Calculated properties

At the HSE06 on r2SCAN geometries level, an O atom (bonded to 3 Ga; 2.92 Å from the defect) at interstitial H (charge -1; as a hydroxyl; nearest metals Ga at 2.5 Å, Ga at 2.7 Å, Ga at 3.1 Å, Ga at 3.3 Å and Ga at 3.3 Å) in amorphous Ga-Zn-O with Ga:Zn = 2:1 (remark: such values missed their lab check; a learned potential made the glass; metals trap two of the electrons; includes a lasting rearrangement of the glass) shows a quadrupole coupling C_Q of ¹⁷O of 5.79 MHz. According to r2SCAN molecular dynamics, the recoil ejection of Ni from the surface of clean NiAl(110) (single MD trajectory, 6.227 eV outward normal recoil of Ni (4 Ni-Ni, 6 Ni-Al surface bonds, depth 0.17 Å below the top atom), cell area 0.92 nm², 0 K) has a rise of the Ni (at 13.19 fs) of 0.58 Å, a rise of the Ni (at 24.08 fs) of 1.03 Å, a rise of the Ni (at 38.38 fs) of 1.56 Å, a rise of the Ni (at 51.74 fs) of 2.01 Å, a rise of the Ni (at 71.09 fs) of 2.54 Å and a rise of the Ni (at 94.34 fs) of 3.01 Å. According to binary-encounter-Bethe (BEB) theory on G0W0 levels//ωB97X-D3(BJ), gaseous InH3(NCMe) (name: (acetonitrile)trihydridoindium) (remark: this method missed its lab check) has a peak total electron-impact ionization cross section of 12.2 Å². At the PBEsol on HSE06 geometries level, Sc on Si's site next to interstitial C in 4H-SiC (space group P63mc) (4H polytype, charge -2, spin 1/2, on the quasi-cubic site of Si, about Cs symmetry, nucleus: C with 1 C at 1.39 Å, 2 Si at 1.73 to 1.86 Å and 1 Sc at 2.11 Å, part of the defect and with the most spin, mean of 2 alike) shows an isotropic ¹³C hyperfine coupling a of 14.0 MHz, an axial ¹³C hyperfine coupling b (A∥ = a + 2b) of 20.9 MHz and a net spin on the atom (in its Voronoi cell) of 0.231 electrons. According to LC-ωPBE-D3(BJ)/SMD//B3LYP-D4 with no outer waters, the conversion of [CuI(H2O)3] to [CuI2(H2O)]⁻ in water by uptake of one I⁻ ion and loss of 2 H2O (remark: the same calculation in ωB97M-V/SMD missed its lab check; the method's mean absolute error on like measurements is 10.4 log units) has a log10 of the binding constant at 25 °C of 9.5. According to PBEsol (partly with r2SCAN force constants) + T-matrix, O incorporated on the Sb sublattice in zinc-blende gallium antimonide (charge state -1, O relaxed off-center) (remark: not checked against measurements; the defect's scattering is probably a little low; a charged defect's resonance can depend on the cell's size; from a small supercell, whose images affect the defect strongly; the host's gap nearly or wholly closes in this functional; sensitive to a small gap between the defect's levels) has a lowest resonant phonon-scattering frequency (sharp or broad, from the scattering phase shifts) of 1.2 THz. According to ωB97M-V/C-PCM//B3LYP-D4, the aqueous oxidation of the Si-P bond of SiH2(OH)-PH2 (a cluster model of phosphorus-doped silicon) by H2O2 (1 M etchant, +3 explicit H2O, multi-step oxidation) (remark: this method missed its lab check) has a Gibbs energy of the second intermediate relative to the separated reactants (adduct, 25 °C) of 40.5 kJ/mol. According to DD-RSH-CAM, Rh incorporated on the Ba sublattice in rhombohedral BTO (space group R3m, No. 160) (remark: a further charge may be stable) has a highest stable charge of 3 e and a lowest stable charge of -1 e. At the one-shot HSE06 on r2SCAN+rVV10 orbitals and geometries level, a β-Ga2O3(-201) slab in vacuum (6 cation layers, bulk space group C2/m) (indexed on a 12.2 × 3.0 × 5.8 Å cell, 2×1 supercell, 1 O per face each replaced by 2 Cl, per 45 Å² cell) (remark: not checked against measurements; the k-mesh can miss a band edge) shows an electron affinity (from the bulk band edge, mean of both faces) of 5.67 eV. According to HSE06 ΔSCF on r2SCAN+rVV10 geometries, a surface Zr atom (bonded to 6 O, and to N of the adsorbate; 1.5 Å below the adsorbate-free surface's top heavy atom; one of 2 alike) beside the adsorbed product of the step O-H* + Ti(NMe2)4 → O-Ti(NMe2)3* + HNMe2 on (-111)-oriented monoclinic ZrO2 after surface hydroxylation (4.5 × 10¹⁴ OH/cm² in bridging sites) (coverage = 0.75/nm2) (remark: its lab check passed, but had no case like this; its calibration, in a metal, may not carry over; the product may have lower forms; less sure for a transition metal in a compound) has a core-level Zr 3d5/2 binding energy (from the vacuum level of the adsorbate-free surface, calibrated to one measured line) of 186.02 eV. At the hybrid DFT (HSE06) level, Ir incorporated on the Mo sublattice in 2H-molybdenum ditelluride shows an emission width at 300 K (hole capture at charge -1) of 0.24 eV. At the DD-PBE0 on HSE06 geometries level, a Mn–vacancy defect pair (Mn_Ga–v_Ga) in hexagonal gallium(III) nitride (charge +2, spin 5/2, about Cs symmetry, nucleus: N with 3 Ga at 1.93 to 1.94 Å, 5.13 Å from the atom with the most spin) (remark: a state with opposed spins is lower; the ground state is unsure) shows an isotropic ¹⁴N hyperfine coupling a of 6.22 MHz, an axial ¹⁴N hyperfine coupling b (A∥ = a + 2b) of 7.73 MHz, a quadrupole coupling eQVzz/h of ¹⁴N of 4.37 MHz and a net spin on the atom (in its Voronoi cell) of 0.859 electrons. According to DFT (r2SCAN), Cr incorporated on the Ta sublattice in tantalum monocarbide (space group Fm-3m, No. 225) (chemical potentials bounded by the elemental phases or spontaneous vacancy formation, competing compounds not considered) (remark: not checked against measurements) has a solution energy (Ta-rich, Cr from bulk Cr) of 0.60 eV and a solution energy (C-rich, Cr from bulk Cr) of -0.03 eV. According to PW6B95-D3(BJ)//ωB97X-D3(BJ), the gas-phase ligand exchange Cu(dmap)2 + BCl3 → Cu(dmap)Cl + BCl2OCH(CH2N(CH3)2)(CH3) (dmap: 1-dimethylamino-2-propoxide) (remark: not checked against measurements) has a reaction enthalpy at 298 K of -132.0 kJ/mol. According to transition-state theory with Eckart tunneling on ωB97M-V//ωB97X-D3(BJ), the vapor-phase conversion of ReCl5 to Re(CH3N(CH3)NH)Cl4 by protonolysis with (CH3)2NNH2 (byproduct HCl) (remark: this method missed its lab check on rates; overstated, as the saddle lies below the reactants; strong spin-orbit coupling is left out) has a log10 of the reaction probability per collision (100 °C, high-pressure limit) of 0.0, a log10 of the reaction probability per collision (200 °C, high-pressure limit) of -0.1, a log10 of the reaction probability per collision (300 °C, high-pressure limit) of -0.6 and a log10 of the reaction probability per collision (400 °C, high-pressure limit) of -1.2. At the ωB97M-V//ωB97X-D3(BJ) level, the gas-phase product complex Sc(N(CH3)2)2(SiH3)·HN(CH3)2 from the silylation Sc(N(CH3)2)3 + SiH4 (calculated as a singlet) (remark: not checked against measurements) shows an enthalpy at 298 K relative to the separated reactants of -40.6 kJ/mol. At the DFT (r2SCAN) level, Zr diffusion via vacancies in dititanium nitride (space group P42/mnm, No. 136) (substituting for Ti, as a complex with a vacant Ti site) shows a magnetic moment of Zr (in the lowest state) of 0 μB, a relaxation volume (in the lowest state) of 3.1 Å³ and a shortest Zr-N distance (in the lowest state) of 2.15 Å. At the r2SCAN with a full core hole level, an O atom (neighbours Zn at 1.94 Å (which has 4 O), Zn at 1.95 Å (5 O), Zn at 1.96 Å (4 O), Zn at 2.04 Å (4 O)) in amorphous In-Zn-O with In:Zn = 1:3 (defect-free, melt-quenched sample 7, broadened by 1 eV, energy scale aligned to the experimental peak of ZnO) (remark: such values missed their lab check; a learned potential made the glass) shows an onset of the O K-edge absorption (where the cross-section reaches 0.25 Mb) of 532.06 eV, a centroid of the O K-edge absorption (over 528 to 548 eV) of 538.88 eV, a peak energy of the O K-edge absorption (1st of 4 peaks) of 534.4 eV, a peak energy of the O K-edge absorption (2nd of 4 peaks) of 538.3 eV, a peak energy of the O K-edge absorption (3rd of 4 peaks) of 541.3 eV and a peak energy of the O K-edge absorption (4th of 4 peaks) of 543.9 eV. At the r2SCAN on HSE06 geometries level, Cd incorporated on the Al sublattice in alpha-aluminum oxide (space group R-3c, No. 167) (charge 0, spin 1/2, about C1 symmetry, nucleus: O with 3 Al at 1.82 to 1.95 Å and 1 Cd at 2.23 Å, 2.67 Å from the atom with the most spin) (remark: in a test radical the isotropic part was over 25% off the all-electron value) shows an isotropic ¹⁷O hyperfine coupling a of -5.77 MHz and an axial ¹⁷O hyperfine coupling b (A∥ = a + 2b) of -9.53 MHz. At the DFT (r2SCAN) level, Sr-Ta co-doped Pbcn Hf0.5Zr0.5O2 (3.12 cat.% Sr, 6.25 cat.% Ta) (fully relaxed Zr15Hf14Ta2SrO64 supercell, one special quasi-random structure) (remark: not checked against measurements) shows a shortest edge of the pseudocubic cell of 4.951 Å, a middle edge of the pseudocubic cell of 5.238 Å and a longest edge of the pseudocubic cell of 5.750 Å. According to PW6B95-D3(BJ)//ωB97X-D3(BJ), the initial complex formed between Al(CH3)(NH2)2 and NH3 in the gas phase before protolytic cleavage to Al(NH2)3 and CH4 (calculated as a singlet) (remark: not checked against measurements) has an enthalpy at 298 K relative to the separated reactants of -74.7 kJ/mol. At the r2SCAN+rVV10 level, the band of the twist of CH2 bonded to two C (one mode per cell) at the reacting site after the step O-H* + O-Si(nPr)Cl2* → (O)2Si(nPr)Cl* + HCl (earlier: Si(nPr)Cl3 binds at O-H and loses Cl as HCl) on a-SiO2 (4.1 OH/nm²) (cell area 1.5 nm²) (remark: one small patch, and a learned potential made the glass; the product may have lower forms) shows a share of the named motion in the band of 72 %. According to DFT (r2SCAN), an In atom (bonded to 5 O; 3.66 Å from the defect) at interstitial H (charge +1; as a hydroxyl; nearest metals Zn at 2.3 Å, In at 2.4 Å, In at 2.4 Å, In at 2.6 Å and In at 3.7 Å) in amorphous In-Zn oxide (In:Zn = 5:1) (remark: not checked against measurements; a learned potential made the glass; without the cell's charged background, about 0.2 eV higher per unit of positive charge; with the core hole its sign may differ) has an initial-state In 1s binding-energy shift (relative to its element's mean in the defect-free film) of -0.09 eV and an initial-state In 1s binding-energy shift (relative to the same atom without the defect) of 0.06 eV. At the ωB97X-D3(BJ) level, the transition state for gas-phase abstraction from Si(OCH3)4 by atomic oxygen to give Si(OCH2)(OCH3)3 and OH (on the triplet surface) shows a magnitude of the imaginary frequency of 939 cm-1, a total Hirshfeld charge on the first reactant's atoms of 0.13 e and a net spin population on the first reactant's atoms of 0.47.